Calculated properties

Task: estimate the r2SCAN+rVV10 result for the reaction Si-CH3 + CH3OH → Si-OCH3 + CH4 of one molecule with one Si-CH3 bond in organosilicate glass (SiCOH) with one methyl group to each Si (modelled as Si22C22O33H66) (at one 1.84 Å bond picked as typical, with the attacked Si bonded to 3 O and 1 C, and the leaving C to 3 H and 1 Si at angles of 110°, 111° and 113° to the bond) (remark: barely checked against measurements; the glass is a bond-switching model; probably about 0.2 eV too low, to judge by coupled cluster on molecules).
Answer: transition-state energy (relative to the free gas and the empty glass) 1.88 eV and activation barrier (from the molecule's lowest state beside the bond) 2.13 eV